compound, symmetry, system, functional, remark, energy of substitution [eV]
Pt2Si (diplatinum silicide), P31m, "Ge-on-Si substitution (Ge_Si) (9-fold site), substitution level 1/9", PBEsol, -, 1.0
HfS2 (hafnium(IV) sulfide), -, "Br-on-S substitution (Br_S) in a sheet, substitution level 1/24", MACE-MPA-0 (machine-learned potential), -, -0.3
ordered W0.5Mo0.5Se2, P-6m2, "Cr-on-W substitution (Cr_W), substitution level 1/4", rev-vdW-DF2, doubtful, 0.4
CoPdSi, P-62m, "Ge substituting for Si (next to 6 Co and 3 Pd), 1 in 9", PET-OMat-S (machine-learned potential), -, 0.9
CoNiSi4, R-3m, "Ge-on-Si substitution (Ge_Si) (10-fold site), substitution level 1/16", LDA, doubtful: it includes the strain energy of another functional's geometry, 0.8
TaNbO5, Pm, "N-on-O substitution (N_O) (next to 2 Ta), substitution level 1/20", vdW-DF2, doubtful: it includes the strain energy of another functional's geometry, 4.8
GeSi5, P-1, "C-on-Ge substitution (C_Ge), substitution level 1/4", rSCAN, doubtful: it includes the strain energy of another functional's geometry, 1.7
SnSTe, P3m1, "Bi-on-Te substitution (Bi_Te) (site 2 of 2), substitution level 1/8", r2SCAN+D3(BJ), -, 0.4
YN (yttrium(III) nitride), P63/mmc, "O-on-N substitution (O_N), substitution level 1/24", MACE-MPA-0 (machine-learned potential), -, -3.6
ordered Ge0.25Si0.75C, P3m1, "N-on-C substitution (N_C) (site 4 of 4), substitution level 1/16", PBEsol, -, -0.2
ZrSiC2, R3m, "Ga-on-Si substitution (Ga_Si), substitution level 1/7", r2SCAN, -, 1.5
RuCo2NiSi8, P4/mmm, "Zn substituting for Co, 1 in 4", SevenNet-l3i5 (machine-learned potential), -, 2.1